Calculated properties

Calculations on the reaction Rh(cod)* + O* → Rh(cyclo[CH2CH2CHCHCH2CHCHCH])* + OH* on Rh(211) (cod: 1,5-cyclooctadiene) with harmonic transition-state theory on rev-vdW-DF2 (remark: this method missed its lab check on barriers) yield a log10 of the forward rate constant in s⁻¹ (200 °C, per site at unit coverages) of 2.6, a log10 of the forward rate constant in s⁻¹ (300 °C, per site at unit coverages) of 4.3, a log10 of the forward rate constant in s⁻¹ (400 °C, per site at unit coverages) of 5.6 and a log10 of the backward rate constant in s⁻¹ (300 °C, per site at unit coverages) of 1.6.